Simulation summary

| Compound | Symmetry | Case | Method | Remark | Result |
|---|---|---|---|---|---|
| BaRu2P2 | I4/mmm | - | r2SCAN | - | resistivity rise at 300 K 0.39 % per K; resistivity at 77 K 2.9 μΩ cm; resistivity of 8nm wire along best of three axes at 300 K 40 μΩ cm; current weighted mean free path at 300 K 12 nm; Drude lifetime at 300 K 21 fs; electronic thermal conductivity by Wiedemann Franz at 300 K 35 W/(m K) |
| ordered BeTe₀.₅Se₀.₅ | No. 122 | at 300 K | r2SCAN | - | median free path (heat carriers) 170 nm; median speed (heat carriers) 2.7 km/s; median lifetime (heat carriers) 62 ps |
| SnSiF₆ | No. 225 | - | r2SCAN | has imaginary modes | electronic permittivity 2.14; refractive index 1.46; birefringence 0.000; reflectance below the gap 0.035; electronic polarisability 9.01 Å³ per formula unit; highest polar longitudinal frequency 803 cm-1 |
| La₅Y₃O₁₂ | No. 24 | - | r2SCAN | - | largest longitudinal e 0.04 C/m²; largest longitudinal d 0.4 pC/N; largest shear d 1.1 pC/N; size of hydrostatic d 0.0 pC/N; largest longitudinal g 2.6 mV m/N; largest thickness coupling k2 0.0 % |